DFT results

[r2SCAN+rVV10] amorphous SiO₂ (4.1 OH/nm²), etch step (*O)2SiF2 + HF(g) + HF(g) → (*O)SiF3 + *OH + HF(g) (HF breaking the Si-O back bond, with a second HF as the proton's relay; once the site has reacted with 1 HF), one Si at the site coordinated before the step to F at 1.57 and 1.57 Å and O at 1.61 and 1.61 Å, 1.45 nm² simulation cell (remark: one patch of a glass that a learned potential made; one site of one small amorphous model; the surface is metastable, as it has a lower form): lower bound on the imaginary frequency of the first-order saddle point = 732 cm-1
[r2SCAN+rVV10] Si(001)-(2×1):H at an in-plane strain of +3.0%, reaction Si3H8(g) + H* → SiH3* + Si2H6(g) (exchange with a surface group; the molecule's Si atom gives one of its own H atoms to the leaving group, and takes the surface's) at a surface Si atom, 2.51 nm² slab cell: minimum possible magnitude of the imaginary frequency at the saddle point = 77 cm-1
[r2SCAN+rVV10] β-Si3N4(0001) with 6.0 NH2 and 6.0 NH per nm², reaction N-Hf(NEtMe)3* + NH3 + NH3 → N-Hf(NH2)(NEtMe)2* + HNEtMe + NH3 (co-reactant's ligand exchange; following N-H* + Hf(NEtMe)4 → N-Hf(NEtMe)3* + HNEtMe; the grafted Hf is bonded to one NH and one NH2 of the surface), 1.50 nm² cell: minimum possible magnitude of the imaginary frequency at the saddle point = 545 cm-1
[r2SCAN+rVV10] bare (0001)-oriented α-Al₂O₃ surface, etch step (*Br)2(*O)3AlBr → the surface without it + AlBr3(g) (AlBr3 leaving; once the site has reacted with 3 HBr), periodic slab with a lateral area of 1.37 nm² (remark: the saddle covers only part of the step; so low a frequency is only rough): lower limit on the imaginary-mode frequency νi at the saddle point = 66 cm-1